Within DFT (r2SCAN), Mn2TiN3 [#123] is found to have a mass per unit volume of 5.90 g/cm³, a signed distance to the hull of all other phases (positive above) of 11 meV/atom, a cohesive energy per atom of 5.28 eV per atom and a Fermi-level density of states of 0.32 per eV per atom.
Within DFT (r2SCAN), Nb11WB12O [#6] (NM calculation) is found to have a mass per unit volume of 7.97 g/cm³, a cohesive energy per atom of 6.99 eV per atom and a Fermi-level density of states of 0.315 per eV per atom.
Within DFT (r2SCAN), PaRu2Ge2 [#139] is found to have a mass per unit volume of 10.97 g/cm³, a signed distance to the hull of all other phases (positive above) of 69 meV/atom, a cohesive energy per atom of 5.95 eV per atom and a Fermi-level density of states of 0.51 per eV per atom.
Within r²SCAN+rVV10, SrCa2GeI2 [#22] is found to have a mass per unit volume of 3.99 g/cm³, a signed distance to the hull of all other phases (positive above) of 26 meV/atom and a cohesive energy per atom of 3.54 eV per atom.
La9Ir2In8 [#65] was studied in DFT (r2SCAN), where its mass per unit volume equals 7.55 g/cm³, its signed distance to the hull of all other phases (positive above) equals 42 meV/atom, its cohesive energy per atom equals 4.30 eV per atom and its Fermi-level density of states equals 0.79 per eV per atom.
Within r²SCAN+rVV10, SbAs3S4F6 [#57] is found to have a mass per unit volume of 3.48 g/cm³, a signed distance to the hull of all other phases (positive above) of 54 meV/atom and a cohesive energy per atom of 3.49 eV per atom.
Li2SrCaGa2N4 [#14] was studied in DFT (r2SCAN), where its mass per unit volume equals 4.52 g/cm³, its signed distance to the hull of all other phases (positive above) equals 10 meV/atom and its cohesive energy per atom equals 3.98 eV per atom.
Within DFT (r2SCAN), Y7CdGa16 [#191] is found to have a mass per unit volume of 6.15 g/cm³, a signed distance to the hull of all other phases (positive above) of 46 meV/atom, a cohesive energy per atom of 3.77 eV per atom and a Fermi-level density of states of 0.30 per eV per atom.
Within DFT (r2SCAN), Ni3Pd7 [#12] is found to have a mass per unit volume of 11.00 g/cm³ and a cohesive energy per atom of 4.25 eV per atom.
tetragonal yttrium dicarbide was studied in DFT (r2SCAN), where its mass per unit volume equals 4.49 g/cm³, its signed distance to the hull of all other phases (positive above) equals 53 meV/atom, its cohesive energy per atom equals 6.81 eV per atom and its Fermi-level density of states equals 0.25 per eV per atom. Experimentally, it has a density of 4.58 g/cm³ (X-ray density) and a cohesive energy of 6.81 eV per atom (tetragonal, atomization energy from thermochemical data at 298 K).
rhombohedral perovskite lanthanum cobalt oxide was studied in DFT (r2SCAN), where its mass per unit volume equals 7.41 g/cm³. Experimentally, it has a density of 7.3 g/cm³ (perovskite, from unit-cell volume).
Within r²SCAN+rVV10, cubic antiperovskite Sr3GeO [#221] is found to have a mass per unit volume of 4.61 g/cm³, a signed distance to the hull of all other phases (positive above) of 13 meV/atom and a cohesive energy per atom of 4.17 eV per atom.
Li3AlO2 [P-3m1] was studied in DFT (r2SCAN), where its mass per unit volume equals 1.91 g/cm³, its cohesive energy per atom equals 4.24 eV per atom and its Fermi-level density of states equals 0.124 per eV per atom.
Ti2MoC3 [#194] was studied in DFT (r2SCAN), where its mass per unit volume equals 6.24 g/cm³, its signed distance to the hull of all other phases (positive above) equals -16 meV/atom, its cohesive energy per atom equals 7.07 eV per atom and its Fermi-level density of states equals 0.03 per eV per atom.
Within DFT (r2SCAN), arsenic monoxide [#156] is found to have a mass per unit volume of 3.04 g/cm³, a signed distance to the hull of all other phases (positive above) of 47 meV/atom and a cohesive energy per atom of 3.86 eV per atom.
Within r²SCAN+rVV10, Cs2Pd4Al3Ge2 [P-3m1] is found to have a mass per unit volume of 5.60 g/cm³, a signed distance to the hull of all other phases (positive above) of 94 meV/atom, a cohesive energy per atom of 4.11 eV per atom and a Fermi-level density of states of 0.27 per eV per atom.
Within r²SCAN+rVV10, ThTe4 [I222] is found to have a mass per unit volume of 7.16 g/cm³ and a cohesive energy per atom of 4.03 eV per atom.
Within DFT (r2SCAN), Sc2MgC [#156] is found to have a mass per unit volume of 2.70 g/cm³, a signed distance to the hull of all other phases (positive above) of 63 meV/atom, a cohesive energy per atom of 4.73 eV per atom and a Fermi-level density of states of 0.40 per eV per atom.
Within DFT (r2SCAN), Cu8Al [#162] is found to have a mass per unit volume of 8.38 g/cm³, a signed distance to the hull of all other phases (positive above) of 50 meV/atom, a cohesive energy per atom of 3.90 eV per atom and a Fermi-level density of states of 0.30 per eV per atom.
Within r²SCAN+rVV10, NbNiSe2 [#53] is found to have a mass per unit volume of 6.64 g/cm³, a signed distance to the hull of all other phases (positive above) of 69 meV/atom, a cohesive energy per atom of 4.99 eV per atom and a Fermi-level density of states of 0.26 per eV per atom.
Ag2CdSiSe2S2 [C2] was studied in DFT (r2SCAN), where its mass per unit volume equals 5.03 g/cm³, its signed distance to the hull of all other phases (positive above) equals 33 meV/atom and its cohesive energy per atom equals 3.30 eV per atom.
Within r²SCAN+U+rVV10, ferrous molybdate [#2] is found to have a mass per unit volume of 4.42 g/cm³. Experiment gives FeMoO4 (β (MnMoO4 type, monoclinic), C2/m) a density of 4.368 g/cm³ (X-ray density).
Within DFT (PBEsol), MgPtGe [#189] is found to have a mass per unit volume of 9.72 g/cm³ and a Fermi-level density of states of 0.35 per eV per atom.
BiCuS2 [#62] was studied in r²SCAN+D4, where its mass per unit volume equals 6.46 g/cm³. Experiment gives it a density of 6.38 g/cm³ (emplectite).